compound & space group & functional & result \\
\hline
orthorhombic Li$_{2}$SrTa$_{2}$O$_{7}$ & #63 & r²SCAN & rms displacement at 298 K (Ta, a) 0.062 Å; rms displacement at 298 K (Ta, b) 0.054 Å; rms displacement at 298 K (Ta, c) 0.054 Å; rms displacement at 298 K (O, a) 0.091 Å; rms displacement at 298 K (O, b) 0.084 Å; rms displacement at 298 K (O, c) 0.086 Å \\
orthorhombic FeAsP & #31 & r²SCAN & rms displacement at 298 K (Fe, a) 0.050 Å; rms displacement at 298 K (Fe, b) 0.051 Å; rms displacement at 298 K (Fe, c) 0.050 Å; rms displacement at 298 K (As, a) 0.060 Å; rms displacement at 298 K (As, b) 0.054 Å; rms displacement at 298 K (As, c) 0.056 Å \\